Computed values

CdS (P3m1, trigonal), ε_biax = +3% in the (0001) plane, all other strains zero by r²SCAN → hole effective mass (harmonic mean over directions) 0.384 m0, elastic strain energy 17.32 meV per atom, average in-plane stress (σ_xx + σ_yy)/2 (tensile > 0) 3.699 GPa [measured: unstrained CdS (P63mc): hole mass 0.8 m_e (300 K)]
FeGaO2Cl2, free-standing 2D crystal by PBEsol (remark: not the ground state) → mean NN distance 2.072 Å, distance between the outermost atomic planes 5.196 Å, cell parameter a 3.249 Å, b 3.745 Å, average nearest-neighbor distance at the 4-coordinate Ga site 2.013 Å
La3AgSiS7 (P63, hexagonal), ε_biax = -0.5% in the (0001) plane by PBE (remark: doubtful) → hole effective mass (harmonic mean over directions) 1.242 m0
AlGaZnO4 (Imma, orthorhombic) by LDA → calculated energy band gap 3.18 eV